{"compound": "barium rhenium fluoride (BaReF6)", "space_group": "R-3m", "system": "(11-20) surface plane, 7.5 Å film", "method": "r2SCAN+rVV10", "VBM depth below vacuum [eV]": 6.09}
{"compound": "Cu2HfSe2Te", "space_group": "C2/m", "system": "(110) surface plane, 11.5 Å film", "method": "optB88-vdW", "VBM depth below vacuum [eV]": 5.49}
{"compound": "LuBiO4", "space_group": "P2/c", "system": "(010) surface, 10.8 Å film", "method": "r2SCAN meta-GGA", "remark": "doubtful: the cells may differ in a second way, such as a distortion that only some of them made, so their differences needn't come from the stated change", "VBM depth below vacuum [eV]": 7.37}
{"compound": "RaPbTeO6", "space_group": "P312", "system": "(11-20) surface, 8.3 Å film", "method": "r2SCAN meta-GGA", "VBM depth below vacuum [eV]": 7.06}